First-principles data

| Formula | Space group | System | Functional | Remark | Result |
|---|---|---|---|---|---|
| intermetallic CaZnAl | - | (100) film, ~9 Å thick, indexed on the ordered crystal's axes | r2SCAN | - | density of states within about 0.2 eV of the Fermi energy 0.583 states/eV per atom |
| titanium zinc oxide (Ti2ZnO) | Cmcm, orthorhombic | - | r2SCAN | - | cell parameter a 2.911 Å; b-axis length 16.80 Å; lattice constant c 4.083 Å; crystal density 5.894 g/cc; avg. NN distance rNN 2.173 Å; shortest interatomic contact 2.042 Å |
| intermetallic MnPd2Au | P4/mmm, tetragonal | neutral palladium vacancy, 32-atom supercell, elemental reference states | r2SCAN | - | E_f 1.41 eV |
| intermetallic Ti2MnIn | P4/mmm, tetragonal | (110) slab, thickness t = 8.5 Å | HSE06 | - | WF 4.54 eV |
| calcium scandium copper selenide (CaScCuSe3) | P21/m, monoclinic | (001) slab, thickness t = 16.9 Å | HSE06 | - | computed direct band gap 1.353 eV |
| MgZrRh | Pnma | (001) surface, 4.1 Å film | r2SCAN | - | avg. NN distance rNN 2.482 Å; film thickness (nucleus to nucleus) 2.998 Å; shortest interatomic contact 2.321 Å |
| tin titanium oxide (Sn2TiO4) | P42/mbc, tetragonal | germanium at the oxygen position (next to 1 Sn and 2 Ti), substitution level 1/16 | HSE06 | - | lattice constant c 6.028 Å; avg. dopant–NN distance (3 neighbors) 2.710 Å; relative change in mean atomic volume 6.055 % |
| Cd3Mg3S5Te | Cm, monoclinic | arsenic at the sulfur position (site 3 of 5), substitution level 1/15 | mTASK | doubtful | total magnetic moment per cell 0.000 Bohr magnetons; largest on-site spin moment 0.156 Bohr magnetons |
| Au3InAl | P21/m | (010) surface, 6.4 Å film | LDA | doubtful: it includes the strain energy of another functional's geometry | surface energy per unit area 1.23 J m⁻² |
| intermetallic Fe4Pt5Ni4 | I4/m, tetragonal | - | PET-OMat-S (machine-learned potential) | without LO-TO splitting | highest phonon wavenumber at q = 0 (without LO–TO splitting) 264 1/cm |
| CdSTe2Zn2 | C222, orthorhombic | neutral copper in an interstitial position, 24-atom supercell, elemental reference states | HSE06 | doubtful: it includes the strain energy of another functional's geometry | E_f 1.23 eV |
| intermetallic Ru7Co | P-6m2, hexagonal | (11-20) slab, thickness t = 5.4 Å | LDA | doubtful: it includes the strain energy of another functional's geometry | surface energy per unit area 4.02 J m⁻² |
| TiAgAl3 | R3m | neutral Ti vacancy, 35-atom cell, from the pure elements | PET-OMat-S (machine-learned potential) | - | E_f 2.09 eV |
| tantalum molybdenum tungsten sulfide (TaMo2WS8) | Imm2, orthorhombic | - | rev-vdW-DF2 | - | volume per atom 18.2 Å3/atom |
| zirconium titanium ruthenium nitride (Zr2Ti3RuN6) | C2/m, monoclinic | (010) slab, thickness t = 13.8 Å | HSE06 | - | density of states within about 0.2 eV of the Fermi energy 0.353 states/eV per atom |
| BrSbSr2 | R-3m, rhombohedral | tellurium at the antimony position, substitution level 1/7 | HSE06 | - | computed max. energy gap near EF 1.560 eV; computed occupied-unoccupied gap 0.000 eV |